Computed values

layered hexagonal AlN, uniaxial strain ε = +1.2% along [0001] by MACE-MPA-0+D3(BJ) (machine-learned potential) => energy relative to the unstrained cell 0.971 meV/atom, uniaxial stress, positive in tension 2.639 GPa
Cd₆S₃Se₂Te (space group Cm), under uniaxial strain of +1.6% in the [010] direction, other dimensions fixed by Stillinger-Weber (force field) => energy relative to the unstrained cell 2.037 meV/atom, uniaxial stress, positive in tension 1.481 GPa
ordered NbS₀.₇₅Se₁.₂₅ (space group P3m1), +3% (0001) biaxial strain by GFN1-xTB (tight binding) => energy relative to the unstrained cell 11.68 meV/atom, mean in-plane stress, positive in tension 3.273 GPa
ordered Sn₀.₂₅Ge₀.₂₅Si₀.₅O₂ (space group Pm), -0.75% (100) biaxial strain by SevenNet-l3i5 (machine-learned potential) => energy relative to the unstrained cell 1.405 meV/atom, mean in-plane stress, positive in tension -3.194 GPa
In2PSb (space group P3m1), +1% biaxial strain in the (11-20) plane by MACE-MPA-0 (machine-learned potential) => energy relative to the unstrained cell 1.595 meV/atom, mean in-plane stress, positive in tension 0.818 GPa
CrN (space group I4/mmm), -1% (001) biaxial strain by SevenNet-l3i5 (machine-learned potential) => energy relative to the unstrained cell 0.238 meV/atom, mean in-plane stress, positive in tension -0.537 GPa
Fe₃Co (space group Cmmm), uniaxial strain ε = +3% along [010] by MEAM (force field) => energy relative to the unstrained cell 6.884 meV/atom, uniaxial stress, positive in tension 6.374 GPa
ordered TiPtGe₀.₅Si₀.₅ (space group Pmn2₁), uniaxial strain ε = +1% along [010] by r²SCAN => energy relative to the unstrained cell 0.811 meV/atom, uniaxial stress, positive in tension 1.867 GPa
HfTaTiVSi₈ (space group Cm), uniaxial strain ε = +2% along [010] by MACE-MPA-0 (machine-learned potential) => energy relative to the unstrained cell 3.809 meV/atom, uniaxial stress, positive in tension 4.085 GPa
wurtzite GaN (space group P63mc), -2% biaxial strain in the (0001) plane by PET-MAD-S 1.6 (machine-learned potential) => energy relative to the unstrained cell 12.84 meV/atom, mean in-plane stress, positive in tension -9.255 GPa
NaBiS₂ (space group R3̄m), -1.5% (0001) biaxial strain by PET-OMAD-S (machine-learned potential) => energy relative to the unstrained cell 2.995 meV/atom, mean in-plane stress, positive in tension -1.373 GPa
ordered GaP₀.₆₂₅As₀.₃₇₅ (space group Pm), +1.5% (100) biaxial strain by GGA-PBE => energy relative to the unstrained cell 4.535 meV/atom, mean in-plane stress, positive in tension 2.254 GPa
ordered WS₀.₅Se₁.₅ (space group P3m1), under uniaxial strain of +1% in the [11̄00] direction, other dimensions fixed by GFN1-xTB (tight binding) => energy relative to the unstrained cell 1.107 meV/atom, uniaxial stress, positive in tension 1.850 GPa
WS₂, 2D form, in-plane strain: +1.5%, biaxial by GGA-PBEsol => energy relative to the unstrained cell 6.855 meV/atom, mean in-plane stress, positive in tension 2.637 N/m
MgZn₂O₃ (space group P6₃mc), uniaxial strain ε = +1.6% along [11̄00] by rigid-ion Morse (force field) => energy relative to the unstrained cell 0.874 meV/atom, uniaxial stress, positive in tension 1.505 GPa
Sr2ScNbO6 (space group Amm2), -1.5% biaxial strain in the (010) plane by MACE-MPA-0 (machine-learned potential) => energy relative to the unstrained cell 5.010 meV/atom, mean in-plane stress, positive in tension -3.918 GPa